formula, case, method, remark, thermodynamic charge-state transition energy (+2/+1) from the valence band top of In₀.₅Ga₀.₅As [eV], distance below the In₀.₅Ga₀.₅As CBM of the Fermi level at which charge states +2 and +1 have equal formation energy [eV], +2/+1 CTL referenced to the VBM of amorphous Al₂O₃ [eV], "EC − Et (+2/+1, a-Al₂O₃) [eV]", thermodynamic charge-state transition energy (+2/0) from the valence band top of In₀.₅Ga₀.₅As [eV], distance below the In₀.₅Ga₀.₅As CBM of the Fermi level at which charge states +2 and 0 have equal formation energy [eV]
V_O near the interface of Al₂O₃ with cation-terminated In₀.₅Ga₀.₅As(001), "4.5 Å into the amorphous Al2O3 from interface 2, the lower cation-terminated (001) face of In0.5Ga0.5As against Al2O3, at a site bonded to 3 Al", HSE, one site in one model; one charge is only metastable; a lower structure may be missing; this method missed its lab check, 2.00, -1.48, 4.12, 1.31, 1.98, -1.46